First-principles data

* α-cristobalite SiO₂(101) slab bearing 4.9 single silanols (≡Si-OH) per square nanometer of surface, band of the bend of OH bonded to Si (mixed with the Si-O stretch of OH bonded to Si; motion of the slab's own bonds; 4 modes per cell) at the reacting site after the step O-H* + SiMe3Cl → O-SiMe2Cl* + CH4, computational cell 1.6 nm² in area: GGA-PBEsol (remark: not checked against measurements; the product may have lower forms; rough, from few k-points) in-plane infrared intensity I_x + I_y per cell 550 km/mol